Simulation summary

MgZnSnO4 [Imma] (+3% biaxial strain in the (001) plane) was studied in HSE06@PBE, where its calculated band gap equals 3.30 eV. Within r2SCAN, TiSO5 [Pnma] (remark: doubtful) is found to have an electron effective mass of 1.13 electron masses. FeCo [Pm-3m] (on the lattice of FePd) was studied in PW91, where its mean Fermi velocity equals 4.428 10⁵ m/s and its largest spin moment on one atom equals 2.985 μB. As measured, unstrained FeCo (ordered CsCl type, Pm-3m) has an ordered moment of 3.05 μB (for Fe, approximate). Within revPBE+D3, diantimony tritelluride (Sb2Te3) [R-3m] is found to have an elastic constant C44 of 23.13 GPa. YZnGaO4 [R3m] (+1.6% biaxial strain in the (10-10) plane) was studied in GW (G0W0 from PBEsol), where its calculated band gap equals 3.97 eV. Ti4Si3Ge [Pmmm] (-1% biaxial strain in the (010) plane) was studied in PBEsol (remark: doubtful), where its energy relative to the unstrained cell equals 2.475 meV/atom. Within vdW-DF-cx, LiNbS3 [R3c] (remark: doubtful: it includes the strain energy of another functional's geometry) is found to have a formation energy of -1.10 eV per atom. Within PET-OMat-S (machine-learned potential), MoSiC2 [P3m1] (+3% uniaxial strain along [0001]) (remark: without LO-TO splitting) is found to have a highest zone-center phonon of 845 cm⁻¹. Rb2CdHfSe4 [P-6m2] was studied in rev-vdW-DF2, where its density of states within about 0.2 eV of the Fermi level equals 0.545 states/eV per atom. Within PBE, zinc metasilicate (ZnSiO3) [C2/m] (+2% uniaxial strain along [010]) is found to have a lattice constant a of 12.20 Å, a lattice constant b of 2.913 Å, a lattice constant c of 5.829 Å, a density of 4.718 g/cm³, a mean distance to the nearest neighbour of 1.775 Å and a shortest distance from Zn to its first shell of neighbours of 1.926 Å. In the lab, unstrained ZnSiO3 (ilmenite, R-3) shows a density of 5.253 g/cm³ (X-ray density, powder X-ray diffraction). SiGeO4 [Cmmm] (-1.5% biaxial strain in the (001) plane) was studied in PBEsol, where its lowest optical phonon at the zone centre (negative if imaginary) equals 177.0 cm⁻¹, its mean electronic relative permittivity equals 3.852 and its long-wavelength refractive index (mean over directions) equals 1.963. Within rSCAN, TaNbN2 [C2/m] (+3% biaxial strain in the (001) plane, other dimensions held) is found to have a density of states within about 0.2 eV of the Fermi level of 0.172 states/eV per atom. Within PBEsol+D3(BJ), a 2D sheet of InGaSSe (-1% uniaxial strain along a shortest lattice vector) is found to have a hole mass (harmonic mean over directions) of 0.267 m_e, an energy relative to the unstrained cell of 0.626 meV/atom and a uniaxial stress, positive in tension of -0.662 N/m. Within PW91, BiAs3Se2Te4 [Imm2] (remark: doubtful: it includes the strain energy of another functional's geometry) is found to have a formation energy of 0.06 eV per atom. Within PBE, Co6CuAl [P4/mmm] is found to have a magnetic moment of 1.14 μB per atom. NaCrO2 [C2/m] was studied in r2SCANh, where its calculated band gap equals 4.21 eV.